{"formula": "Ti3Co2Cu2", "sg": "I4/mmm", "case": "at 12 GPa", "xc": "AM05", "magnetic moment [μB/atom]": 0.00}